Compound & Symmetry & Method & Mass density [g/cc] & ΔE vs. competing phases [meV/atom] & E_coh per atom [eV per atom] & Electronic density of states at the Fermi level N(E_F) [per eV per atom] \\
\hline
AgNaCsSb & #164 & r2SCAN+rVV10 & 4.98 & 82 & 2.35 & 0.00 \\